{"formula": "Ag3BO3 (silver orthoborate)", "sg": "R-3c", "xc": "DFT-r2SCAN", "ε_elec from r2SCAN": 5.00}